CCSD(T)//ωB97X-D3(BJ) predicts that the gas-phase electron-impact dissociative ionization e + W(CO)<sub>3</sub> → W(CO)<sub>2</sub>⁺ + CO + 2e (remark: not checked against measurements; a large triples correction; a ground state's spin is unsure) has a thermochemical threshold energy at 0 K of 10.11 eV.
PBE0-D3(BJ)//ωB97X-D3(BJ) predicts that the gas-phase dissociative ionization e⁻ + SnMe(CF3) → SnMe⁺ + CF3 + 2 e⁻ (remark: not checked against measurements) has a thermochemical threshold energy at 0 K of 9.11 eV.
CCSD(T)//ωB97X-D3(BJ) predicts that the gas-phase dissociative ionization e⁻ + AlMe2Ph → AlMePh⁺ + CH3 + 2 e⁻ (remark: not checked against measurements) has a thermochemical threshold energy at 0 K of 9.68 eV.
PBE0-D3(BJ)//ωB97X-D3(BJ) gives Br⁺ fragment ion production via e⁻ + SiBr<sub>2</sub>I → SiBrI + Br⁺ + 2e⁻ in the gas phase (remark: not checked against measurements) a thermochemical threshold energy at 0 K of 14.16 eV.